Computed values

[PBEsol] Li3SeS2 (space group P4/mmm), at 20 GPa: volume = 12.2 Å³ per atom
[Stillinger-Weber (force field)] ordered Cd0.5Hg0.5Se (space group P-4m2): volume = 27.9 Å³ per atom